Formula, Space group, Case, Method, Remark, Result
orthorhombic CaMg2Ir, Cmcm, -, PBEsol, -, formation energy -0.30 eV atom⁻¹
ScZn2Ga2, I4/mmm, "(100) surface, 7.8 Å film", HSE06, doubtful: it includes the strain energy of another functional's geometry, surface formation energy 1.32 J m-2